{"formula": "substitutional Ta at the Ti site 4.7 Å below the Si-terminated C54-TiSi₂(111) surface", "case": "a < b < c setting", "xc": "BEEF-vdW on rescaled rev-vdW-DF2 geometries", "remark": "the same calculation in rev-vdW-DF2 missed its lab check on pure metals; the clean surface is partly reconstructed", "substitutional energy of Ta at the Ti site (μ_Ta and μ_Ti from the pure solids) [eV]": 0.26}
{"formula": "Ru in place of one Si atom 2.7 Å below the Si-terminated hexagonal MoSi2(10-11) surface", "xc": "RPBE on rescaled rev-vdW-DF2 geometries", "remark": "the same calculation in rev-vdW-DF2 missed its lab check on pure metals", "substitutional energy of Ru at the Si site (μ_Ru and μ_Si from the pure solids) [eV]": 1.40, "segregation energy relative to the equivalent site 4.5 Å below the surface (negative if this site is favored) [eV]": -0.65}
{"formula": "single C_Si defect in the first atomic layer of Ni/Si-terminated NiSi(111)", "case": "lattice parameters b < a < c, C moves off the lattice site on relaxation", "xc": "r²SCAN+rVV10 on rescaled rev-vdW-DF2 geometries", "remark": "the same calculation in rev-vdW-DF2 missed its lab check on pure metals", "energy cost of replacing one silicon atom by carbon, relative to gaseous CH₄ less 2 H₂ and to solid silicon [eV]": 3.58, "segregation energy relative to the equivalent site 4.9 Å below the surface (negative if this site is favored) [eV]": -0.93}